Calculated properties

We ran PBEsol on the neutral Zn vacancy (V_Zn) in La4MgZn (P4/mmm) (calculated in a cell of 24 atoms) and found that its density of states within about 0.4 eV of the Fermi level is 1.251 states/eV per atom.

When a neutral Si-on-Ge antisite (next to 2 C) in Ge3Si5C6 (Cm) (42-atom cell) is calculated with GFN1-xTB (tight binding), the density of states within about 0.4 eV of the Fermi level is 0.082 states/eV per atom.

We ran HSE06 on Pd substituting for Ru (Pd_Ru) in LaRuSi2 (P21/m) (1 of 8 replaced) and found that its density of states within about 0.4 eV of the Fermi level is 0.287 states/eV per atom.

When a neutral Pd interstitial in SrPdP (P-6m2) (24-atom cell) is calculated with PBEsol (remark: doubtful), the density of states within about 0.4 eV of the Fermi level is 0.428 states/eV per atom.

We ran optB88-vdW on NbW6Mo (P4/mmm) and found that its density of states within about 0.4 eV of the Fermi level is 0.450 states/eV per atom.

We ran LDA on the neutral Sc vacancy (V_Sc) in OSc3 (P63/mcm) (calculated in a cell of 24 atoms) and found that its density of states within about 0.4 eV of the Fermi level is 1.159 states/eV per atom.

When the neutral Hf vacancy (V_Hf) (12-fold site) in Co7Ge3Hf4Si3 (R3m) (calculated in a cell of 34 atoms) is calculated with TASK, the density of states within about 0.4 eV of the Fermi level is 0.395 states/eV per atom.

We ran LDA (VWN) on Au2Sc3Zn4 (C2/m) and found that its density of states within about 0.4 eV of the Fermi level is 0.657 states/eV per atom.

We ran r2SCAN+SOC on Cd substituting for Mg (Cd_Mg) in La2MgY (C2/m) (1 of 8 replaced) and found that its density of states within about 0.4 eV of the Fermi level is 1.175 states/eV per atom.

When CrS8Sb3 (R-3m) is calculated with rVV10, the density of states within about 0.4 eV of the Fermi level is 0.319 states/eV per atom, the spin polarisation near the Fermi level is -9.98 %, the shear modulus (Hill average) is 21.27 GPa, the Young's modulus (Hill average) is 53.53 GPa, the elastic constant C11 is 117.6 GPa and the elastic constant C12 is 32.52 GPa.

When CaY2Cu6 (P6/mmm) is calculated with PBEsol, the density of states within about 0.4 eV of the Fermi level is 0.566 states/eV per atom.

When La8Bi3Te4Se (R-3m) is calculated with HISS, the density of states within about 0.4 eV of the Fermi level is 0.412 states/eV per atom.

We ran PBEsol on MnCo4Al3 (R-3m) and found that its density of states within about 0.4 eV of the Fermi level is 0.571 states/eV per atom, its spin polarisation near the Fermi level is 49.55 % and its largest spin moment on one atom is 2.743 μB.

When N4Ti3Zr5 (Pmm2) is calculated with r2SCAN+D3(BJ), the density of states within about 0.4 eV of the Fermi level is 0.493 states/eV per atom.

When a neutral B interstitial (B_i) in Pd4Si2Sr (P42/mnm) (calculated in a cell of 28 atoms) is calculated with HSE06, the density of states within about 0.4 eV of the Fermi level is 0.357 states/eV per atom.

We ran PBEsol on the neutral Cu vacancy (V_Cu) (10-fold site) in Cu12Sr (C2/m) (calculated in a cell of 26 atoms) and found that its density of states within about 0.4 eV of the Fermi level is 0.332 states/eV per atom.

We ran r2SCAN+rVV10 on P substituting for S (P_S) (3-fold site) in F2LiMn3S4 (P-3m1) (1 of 12 replaced) and found that its density of states within about 0.4 eV of the Fermi level is 0.319 states/eV per atom, its spin polarisation near the Fermi level is 84.40 %, its net spin moment of the cell is 35.11 μB and its largest spin moment on one atom is 4.305 μB.

When Fe substituting for Co (Fe_Co) in Co6HfSi6 (P6/mmm) (Fe doping level: 5.56%) is calculated with v2-sregTM (remark: doubtful: the cells may differ in a second way, such as a distortion that only some of them made, so their differences needn't come from the stated change), the density of states within about 0.4 eV of the Fermi level is 0.514 states/eV per atom.

When Ba2SrMnS6 (Fm-3m) is calculated with PBEsol, the density of states within about 0.4 eV of the Fermi level is 0.766 states/eV per atom, the spin polarisation near the Fermi level is 4.49 % and the largest spin moment on one atom is 2.634 μB.

When Nb substituting for W (Nb_W) in ditungsten boride (W2B) (I4/mcm) (1 of 16 replaced) is calculated with LDA, the density of states within about 0.4 eV of the Fermi level is 0.547 states/eV per atom.

We ran r²SCAN on La substituting for Mo (La_Mo) in molybdenum phosphide (MoP) (P3m1) (1 of 18 replaced) and found that its density of states within about 0.4 eV of the Fermi level is 0.414 states/eV per atom.

When the neutral Ag vacancy (V_Ag) (site 3 of 3) in Ag3Ca4Mg (P4/mmm) (calculated in a cell of 32 atoms) is calculated with r²SCAN, the density of states within about 0.4 eV of the Fermi level is 0.706 states/eV per atom.

We ran PBEsol on P substituting for N (P_N) (site 2 of 6) in CN6Nb5V2 (P3m1) (P doping level: 16.7%) and found that its density of states within about 0.4 eV of the Fermi level is 0.333 states/eV per atom.

When Ge5Si9C2 (Pmm2) is calculated with r2SCAN+SOC, the density of states within about 0.4 eV of the Fermi level is 0.031 states/eV per atom.

We ran optPBE-vdW on Nb13W3 (Amm2) and found that its density of states within about 0.4 eV of the Fermi level is 1.193 states/eV per atom.

We ran PBEsol on As substituting for Ge (As_Ge) (next to 2 Ge and 8 Ti) in Ge3TaTi4 (C2/c) (1 of 12 replaced) (remark: doubtful: it relaxed to a cell whose proportions differ from the given one's by over 8%) and found that its density of states within about 0.4 eV of the Fermi level is 0.834 states/eV per atom.

When Mo substituting for Fe (next to 4 Fe and 8 Ni) in Fe5Pt2PdNi2 (P4mm) (20% Mo) is calculated with SOGGA, the density of states within about 0.4 eV of the Fermi level is 0.870 states/eV per atom, the spin polarisation near the Fermi level is -28.14 %, the net spin moment of the cell is 12.84 μB and the largest spin moment on one atom is 2.829 μB.

When C8MoSi7 (I-4m2) is calculated with HSE06, the density of states within about 0.4 eV of the Fermi level is 0.017 states/eV per atom and the largest spin moment on one atom is 1.165 μB.

When a neutral B interstitial (B_i) in CPd2V2 (R-3m) (calculated in a cell of 35 atoms) is calculated with r2SCAN+SOC, the density of states within about 0.4 eV of the Fermi level is 0.807 states/eV per atom.

We ran SOGGA11 on a neutral N interstitial in BaYCo4P4 (P4/mmm) (40-atom cell) (remark: doubtful: the cells may be in different spin or electronic states, so their differences needn't come from the stated change) and found that its density of states within about 0.4 eV of the Fermi level is 0.729 states/eV per atom.

We ran AM05 on AlHg3Sr2 (P-6m2) and found that its density of states within about 0.4 eV of the Fermi level is 0.497 states/eV per atom.

We ran r2SCAN+rVV10 on Ag substituting for Cu in Au5CuBi (P4/mmm) (1 in 4) and found that its density of states within about 0.4 eV of the Fermi level is 0.334 states/eV per atom.